Simulation summary

* O-covered TiN(111) (1 ML O in the sites the next N layer would occupy), 1/3 of the O carrying H, tetrakis(dimethylamido)hafnium adsorbed on a full inhibitor layer of trimethoxy(propyl)silane (bound by Si(nPr)(OMe)3 + H* → SiC5H13O2* + CH4O; 1.8 per nm²), less one molecule per cell,, 1.62 nm² of surface per supercell: r²SCAN+rVV10 minimum interatomic distance between H of the adsorbed molecule and Ti of the substrate surface 3.06 Å, height of the precursor Hf atom above the topmost heavy atom of the undisturbed layer 1.2 Å, net charge of the adsorbed molecule by Bader charge analysis 0.02 e
* amorphous TiO$_{2}$ film surface with an areal OH density of 4.1/nm², H2 adsorbed on a full inhibitor layer of acetylacetone (enol) (bound by Hacac + OH* → C5H7O2* + H2O; 2.0 per nm²), 1.46 nm² of surface per supercell: r²SCAN+rVV10 (remark: one patch of a glass that a learned potential made) minimum interatomic distance between H of the adsorbed molecule and Ti of the substrate surface 3.17 Å, net charge of the adsorbed molecule by Bader charge analysis 0.00 e